We ran r2SCAN meta-GGA on Co$_{2}$NiGe in F-43m, no. 216 and found that its volume per atom is 11.6 Å3/atom.
When PbSnPo$_{2}$ in R-3m, no. 166 is calculated with r²SCAN+rVV10, the B$_{0}$ is 43 GPa.